Task: estimate the DFT-r2SCAN result for the (110) AuO32Zr15 surface [I-42m] (remark: may be polar).
Answer: γ_surf 1.39 J m-2

Q: What does DFT-r2SCAN give for the (151) Pd4Te surface [Fdd2]?
A: The γ_surf is 1.05 J m-2.

Task: estimate the DFT-r2SCAN result for the (01-1) Ba17Cr12GaS36 surface [P1] (remark: may be polar).
Answer: γ_surf 0.65 J m-2

Q: What does DFT-r2SCAN give for the (011) Si4V5 surface [Pnma]?
A: The γ_surf is 2.10 J m-2.